Calculated properties

Compound	Space group	Functional	D_calc [g/cc]	Mean nearest-neighbour distance [Å]	Length of lattice vector a [Å]	Average distance from Cl to its 4 nearest neighbors [Å]
Ca3SbCl3	Pm-3m	r²SCAN	2.747	2.975	5.949	2.975